Simulation summary

r2SCAN run on Ba3Sc2O5Se (P4/mmm, #123) finished: number of 4p electrons per selenium atom in filled states = 5.4, occupied Se 4p band centre relative to the VBM = -0.92 eV
r2SCAN run on La2NiPd3Sb4 (P-4m2, #115) finished: number of 5d electrons per lanthanum atom in filled states = 2.1, occupied La 5d band centre relative to E_F = -2.47 eV, number of 4f electrons per lanthanum atom in filled states = 0.2, occupied La 4f band centre relative to E_F = -1.70 eV, number of 3d electrons per nickel atom in filled states = 9.0, occupied Ni 3d band centre relative to E_F = -1.50 eV
r2SCAN run on Pd4CuZn3 (I4/mmm, #139) finished: number of 4d electrons per palladium atom in filled states = 9.6, occupied Pd 4d band centre relative to E_F = -3.32 eV, number of 3d electrons per copper atom in filled states = 9.8, occupied Cu 3d band centre relative to E_F = -2.46 eV, number of 3d electrons per zinc atom in filled states = 10, occupied Zn 3d band centre relative to E_F = -7.49 eV
r2SCAN run on ZnSnAsP (Cc, #9) finished: number of 3d electrons per zinc atom in filled states = 10, occupied Zn 3d band centre relative to the VBM = -6.97 eV, number of 5s electrons per tin atom in filled states = 1.3, occupied Sn 5s band centre relative to the VBM = -8.27 eV, number of 5p electrons per tin atom in filled states = 2.2, number of 4s electrons per arsenic atom in filled states = 1.7